DFT results

KCuSi4O9 in C2/m by r2SCAN => magnetic moment per atom 0.0 μB/atom
Cs-Ag-In compound CsAgIn4 in No. 129 by r2SCAN+rVV10 => volume 30 A^3/atom
Ru-Pd-Ga compound RuPdGa2 in No. 51 by r2SCAN => volume 14 A^3/atom
Pt2Mg21Ca11Na2O36 in No. 8, (20-1)-oriented surface by r2SCAN => surface energy γ 1.7 J m-2